Calculated properties

1. NaHSe (P2₁/m, no. 11), [001]–[010] shear strain: +1.5%: HSE06 mean nearest-neighbour distance 1.886 angstrom, shortest H–X distance (X in the first shell) 1.471 angstrom, longest H bond length in the first coordination shell 1.471 angstrom